DFT results

Compound & System & Functional & Remark & Result \\
\hline
H replacing O in the W(110)/m-HfO$_2$(010)/W(110) MIM stack & mixed Hf/W site (1 Hf, 2 W), 1.5 Å from the electrode's outermost plane at interface 1, 9.4×10¹³ cm⁻² & LAK & one site in one model; includes another atom's leaving its site; not checked against measurements & formation energy at the electrode's Fermi level (against H2 molecules and O2 molecules) 3.64 eV \\
N interstitial in an Mo(110)/amorphous Al$_2$O$_3$/Mo(110) stack & 1.3 Å from the outermost atomic plane of the electrode at interface 1, 8.9×10¹³ cm⁻² & r2SCAN & one site in one model; not checked against measurements & formation energy at the electrode's Fermi level (against N2 molecules) -1.74 eV \\
oxygen vacancy defect in an amorphous HfO$_2$ capacitor with top and bottom TaN(001) electrodes and 4.8 more oxygen atoms per nm² & mixed Hf/Ta site (2 Hf, 1 Ta), 2.0 Å from the electrode's outermost plane at interface 1, 8.0×10¹³ cm⁻² & HSE06 & one site in one model; includes another atom's leaving its site; only metastable here; not checked against measurements & formation energy at the electrode's Fermi level (against O2 molecules) 4.65 eV; scavenging energy to move this site's O into the electrode (negative if favourable) (in a vacancy of N that the electrode already has) 3.11 eV; energy to move this site's O to the nearer interface (negative if favourable) 1.45 eV \\
N on O's site in a stack of monoclinic HfO2(010) between Mo(110) electrodes & 1.4 Å from the electrode's outer plane at interface 1, at a site bonded to 2 Hf + 2 Mo, 9.4×10¹³ per cm² & PBEsol & one site in one model; not checked against measurements & formation energy at the electrode's Fermi level (against N2 molecules and O2 molecules) 1.89 eV \\
an O vacancy in a stack of amorphous ZrO2 between TiN(001) electrodes with 5.2 more O per nm² & 9.6 Å from the electrode's outer plane at interface 2, in the amorphous ZrO2, at a site bonded to 3 Zr, 8.6×10¹³ per cm² & HSE06 & one site in one model; only metastable here; includes a wider rearrangement of the stack; not checked against measurements & formation energy at the electrode's Fermi level (against O2 molecules) 5.59 eV; scavenging energy to move this site's O into the electrode (negative if favourable) (on an inner site of the electrode's N, which is pushed towards the interface or into it) 5.42 eV; scavenging energy to move this site's O into the electrode (negative if favourable) (in a vacancy of N that the electrode already has) 1.25 eV; energy to move this site's O to the nearer interface (negative if favourable) 4.36 eV \\
interstitial H in a stack of amorphous SiO2 between Ru(0001) electrodes with 1.1 more O per nm² & 6.2 Å from the electrode's outer plane at interface 1, in the amorphous SiO2, 10.5×10¹³ per cm² & HSE06 & one site in one model; the defect moves or rebonds away from this site; run without spin; only one void was searched; not checked against measurements & formation energy at the electrode's Fermi level (against H2 molecules) 1.08 eV \\
vacancy on an O site in a stack of m-HfO$_2$(010) with Pt(111) electrodes on both sides & 3-fold Hf-coordinated site in m-HfO$_2$, 6.3 Å from the electrode's outermost plane at interface 2, 9.4×10¹³ cm⁻² & r2SCAN & one site in one model; includes a wider rearrangement of the stack; a lone defect's would differ; not checked against measurements & formation energy at the electrode's Fermi level (against O2 molecules) 5.03 eV; scavenging energy to move this site's O into the electrode (negative if favourable) (between the electrode's inner atoms) 6.12 eV; energy to move this site's O to the nearer interface (negative if favourable) 2.30 eV \\
F_i in the Mo(110)-electrode/amorphous SiO$_2$/Mo(110)-electrode stack with 1.8 nm⁻² of excess O & at interface 1, 5.7 Å from the electrode's outer plane, in amorphous SiO$_2$, 8.9×10¹³ per cm² & r2SCAN & one site in one model; includes a wider rearrangement of the stack; only one void was searched; not checked against measurements & formation energy at the electrode's Fermi level (against F2 molecules) -4.29 eV \\
H interstitial in a stack of monoclinic HfO$_2$(010) between two TiN(001) electrodes with 7.5 more O per nm² & defect in the m-HfO$_2$ layer, 8.4 Å away from the electrode's terminating plane at interface 1, at a density of 9.4 × 10¹³ cm⁻² & LAK & one site in one model; only one void was searched; not checked against measurements & formation energy at the electrode's Fermi level (against H2 molecules) 1.06 eV \\
Zr-site Al in TiN(111)/o-phase Hf$_{0.5}$Zr$_{0.5}$O$_2$/TiN(111) & distance 2.8 Å to the electrode's outermost atomic plane, interface 1, bonds to 6 O, 6.3×10¹³ cm⁻² & r2SCAN & one site in one model; far spins add noise; not checked against measurements & formation energy at the electrode's Fermi level (against fcc Al and hcp Zr) 1.01 eV \\
oxygen vacancy defect in an amorphous Al$_2$O$_3$ capacitor with top and bottom TiN(001) electrodes and 5.2 more oxygen atoms per nm² & mixed Al/Ti site (2 Al, 1 Ti), 1.9 Å from the electrode's outermost plane at interface 1, 8.6×10¹³ cm⁻² & PBEsol & one site in one model; includes a wider rearrangement of the stack; not checked against measurements & formation energy at the electrode's Fermi level (against O2 molecules) 5.33 eV; scavenging energy to move this site's O into the electrode (negative if favourable) (between the electrode's inner atoms) 6.88 eV; scavenging energy to move this site's O into the electrode (negative if favourable) (in a vacancy of N that the electrode already has) 0.83 eV; energy to move this site's O to the nearer interface (negative if favourable) 3.72 eV \\
O on N's site in a stack of amorphous HfO2 and amorphous SiO2 between TiN(001) electrodes with 1.7 more O per nm² & in the electrode's outer plane at interface 1 (with the amorphous HfO2), at a site bonded to 5 Ti, 8.6×10¹³ per cm² & LAK & one site in one model; not checked against measurements & formation energy at the electrode's Fermi level (against O2 molecules and N2 molecules) -2.35 eV \\
Al_Ta in the TaN(001)/a-Al$_2$O$_3$/TaN(001) stack with 4.8 excess O per nm² & at interface 1 in the electrode's terminating plane, bound to 5 N + 1 O, defect density 8.0×10¹³ per cm² & HSE06 & one site in one model; a hybrid's energy for a metal is a doubtful reference; not checked against measurements & formation energy at the electrode's Fermi level (against fcc Al and bcc Ta) -0.35 eV \\
Cl_C substitutional defect in the Ti$_3$AlC(001)/m-HfO$_2$(001)/Ti$_3$AlC(001) heterostructure & 0.8 Å into the electrode, measured from interface 1, bonded to 6×Ti, 7.5×10¹³/cm² & PBEsol & one site in one model; the defect moves or rebonds away from this site; includes a wider rearrangement of the stack; not checked against measurements & formation energy at the electrode's Fermi level (against Cl2 molecules and graphite) 1.03 eV \\